DFT results

We ran LDA on Zr3CN2 [Immm, orthorhombic] and found that its calculated bandgap is 0.0 eV. We ran PBE on PbSi4C5 [R3m, rhombohedral] ((0001) in-plane biaxial strain of -1.2%) and found that its calculated bandgap is 0.3 eV.